Crystal, Method, "d(ad–O), shortest, most stable site [Å]", Height above the topmost atom of the clean surface at the most stable adsorption site [Å], QTAIM (Bader) charge at the minimum-energy site [e], "abs(m_s) of the adatom from Hirshfeld partitioning, lowest-energy adsorption site [μ_B]"
isolated N atom adsorbed on the clean α-Al2O3(0001) surface, r²SCAN+rVV10, 1.50, 1.33, -0.53, 0.82